Crystal	Symmetry	Functional	Remark	Theoretical bandgap [eV]	lab value
Rb2AgAsS4	#2	r²SCAN+rVV10	-	1.9	-
Sr2SnF8	#12	DFT-r2SCAN	-	5.5	-
Be2Si2As3P	C2	DFT-r2SCAN	-	1.3	-
GdBi4O8	#8	DFT-r2SCAN	-	0.0	-
AgAlGeSe4	#82	r²SCAN+rVV10	-	1.8	AgAlGeSe4 (phase not stated): optical gap = 2.02 eV (298 K)
KNaEuTaO5	P4/nmm	DFT-r2SCAN	-	0.8	-
BaCe(CO3)2F	R-3m	r²SCAN+U	-	1.9	-
NdSbTe	#129	r²SCAN+rVV10	4f levels left out	0.0	-